Calculated properties

compound & case & functional & remark & initial-state In 1s binding energy relative to the average for indium in the defect-free film [eV] & In 1s binding energy shift without final-state effects, relative to the same atom in the absence of the defect [eV] \\
\hline
amorphous In-Ga-Zn oxide (In:Ga:Zn = 10:1:1) & In atom (bonded to 6 O; 3.64 Å from the defect) at interstitial H (charge +1; as a hydroxyl; nearest metals Ga at 2.4 Å, In at 2.6 Å, In at 2.8 Å, In at 2.9 Å and Zn at 3.2 Å) & r²SCAN & not checked against measurements; a learned potential made the glass; includes a lasting rearrangement of the glass; without the cell's charged background, about 0.2 eV higher per unit of positive charge; with the core hole its sign may differ & -0.13 & 0.18 \\